Computed values

Crystal	Theory	E_m (O vacancy, 3D) [eV]
delta-UO₃	r²SCAN (on a learned potential's structures, which DFT didn't relax again where its forces were small, with any size correction from that potential's own relaxations)	0.66